Mg3Zn5S8 (Pm), +2% biaxial strain in the (100) plane; r²SCAN; longest Zn–neighbour distance in the first coordination sphere: 2.391 Å; lattice strain Δd/d_0 of the (100) planes: -1.746 %
Ag3Zn3Ge2 (Pmm2), +2.4% biaxial strain in the (001) plane; r²SCAN; longest Zn–neighbour distance in the first coordination sphere: 3.036 Å; lattice strain Δd/d_0 of the (001) planes: -3.363 %
orthorhombic ZnSiN2 (Pna21), +1.5% uniaxial strain along [100]; GGA-PBEsol; longest Zn–neighbour distance in the first coordination sphere: 2.053 Å; mean transverse strain ε_trans: -0.356 %
MgZnO2 (Cm), at 6 GPa; GGA-PBEsol; longest Zn–neighbour distance in the first coordination sphere: 1.968 Å; relative volume change: -4.141 %
Be3ZnO4 (Amm2), +2.25% uniaxial strain along [010]; GGA-PBE; longest Zn–neighbour distance in the first coordination sphere: 1.973 Å; mean transverse strain ε_trans: -0.467 %
BeCd4Zn3Te8 (Pm), +2% biaxial strain in the (100) plane; LDA; longest Zn–neighbour distance in the first coordination sphere: 2.664 Å; lattice strain Δd/d_0 of the (100) planes: -1.717 %
Na2ZnGe (Cmcm); GGA-PBE; longest Zn–neighbour distance in the first coordination sphere: 2.759 Å
Cd5ZnSSe5 (Pm), +3.6% uniaxial strain along [010]; GGA-PBE; longest Zn–neighbour distance in the first coordination sphere: 2.530 Å; mean transverse strain ε_trans: -1.202 %
Mg3ZnO4 (C2/m), -3.6% biaxial strain in the (001) plane; GGA-PBEsol; longest Zn–neighbour distance in the first coordination sphere: 2.186 Å; lattice strain Δd/d_0 of the (001) planes: 2.591 %
ZnSO4 (Pnma), -2% biaxial strain in the (100) plane; GGA-PBE; longest Zn–neighbour distance in the first coordination sphere: 2.287 Å; lattice strain Δd/d_0 of the (100) planes: 1.354 %
Mg4CdZnO6 (P2/m), at 16 GPa; GGA-PBEsol; longest Zn–neighbour distance in the first coordination sphere: 2.164 Å; relative volume change: -8.037 %
HgZnSeTe (P2), +1.5% biaxial strain in the (001) plane; GGA-PBEsol; longest Zn–neighbour distance in the first coordination sphere: 2.809 Å; lattice strain Δd/d_0 of the (001) planes: -1.546 %
Ba2ZnSb2 (Ibam), +0.5% biaxial strain in the (001) plane; GGA-PBEsol; longest Zn–neighbour distance in the first coordination sphere: 2.759 Å; lattice strain Δd/d_0 of the (001) planes: -0.209 %
HgZn3S4 (Pm), +1% biaxial strain in the (010) plane; r²SCAN; longest Zn–neighbour distance in the first coordination sphere: 2.386 Å; lattice strain Δd/d_0 of the (010) planes: -0.883 %
MgHg3Zn4S8 (Pm), +2.25% uniaxial strain along [100]; GGA-PBEsol; longest Zn–neighbour distance in the first coordination sphere: 2.422 Å; mean transverse strain ε_trans: -0.746 %
MgZnS2 (Cm), +2.4% biaxial strain in the (001) plane; r²SCAN; longest Zn–neighbour distance in the first coordination sphere: 2.384 Å; lattice strain Δd/d_0 of the (001) planes: -1.861 %